| formula | space group | system | method | ΔE relative to the Immm ordered structure (48% unlike pairs) [meV atom⁻¹] |
|---|---|---|---|---|
| Pb<sub>5</sub>Sn<sub>2</sub>Te<sub>7</sub> | Immm, orthorhombic | Immm order with 43% unlike pairs | GGA-PBEsol | 0.048 |